Simulation summary

At the PBEsol+DMFT level, MnPd$_4$Cu$_3$Ni in Fmm2, orthorhombic (at 6 GPa) shows a maximum long-time d-shell magnetic moment in the paramagnetic phase of 3.829 μB and a largest instantaneous d-shell moment m$_{inst}$ of 3.937 μB.
According to PBEsol+DMFT, CrAu$_2$Ni in I$\bar{4}$m2, tetragonal (-3.6% uniaxial strain along [110]) has a maximum long-time d-shell magnetic moment in the paramagnetic phase of 4.083 μB and a largest instantaneous d-shell moment m$_{inst}$ of 4.209 μB.
According to PBEsol+DMFT, LuCuO$_3$ in Pm$\bar{3}$m, cubic has a maximum long-time d-shell magnetic moment in the paramagnetic phase of 0.085 μB, a largest instantaneous d-shell moment m$_{inst}$ of 0.953 μB and a mass enhancement m*/m of 1.296.
At the PBEsol+DMFT level, ZrMo$_3$V$_2$N$_6$ in P3m1, trigonal shows a maximum long-time d-shell magnetic moment in the paramagnetic phase of 0.369 μB, a largest instantaneous d-shell moment m$_{inst}$ of 1.755 μB and a mass enhancement m*/m of 1.308.
At the PBEsol+DMFT level, ScTaNb in P3m1, trigonal shows a maximum long-time d-shell magnetic moment in the paramagnetic phase of 0.143 μB, a largest instantaneous d-shell moment m$_{inst}$ of 1.759 μB and a mass enhancement m*/m of 1.047.
According to PBEsol+DMFT, VBSe in R-3m (on the lattice of NbBSe) has a maximum long-time d-shell magnetic moment in the paramagnetic phase of 0.127 μB, a largest instantaneous d-shell moment m$_{inst}$ of 1.806 μB and a mass enhancement m*/m of 1.206.
According to PBEsol+DMFT, trirutile Ta$_2$VO$_6$ (+2% biaxial strain in the (100) plane) (remark: not the ground state) has a maximum long-time d-shell magnetic moment in the paramagnetic phase of 2.915 μB and a largest instantaneous d-shell moment m$_{inst}$ of 3.010 μB.
According to PBEsol+DMFT, LaPdGa in P-6m2 has a maximum long-time d-shell magnetic moment in the paramagnetic phase of 0.017 μB, a largest instantaneous d-shell moment m$_{inst}$ of 0.739 μB and a mass enhancement m*/m of 1.006.